MgSc<sub>2</sub>Al<sub>9</sub> (P4/mmm); HSE06; density of states within about 0.4 eV of the Fermi energy 0.314 states/eV per atom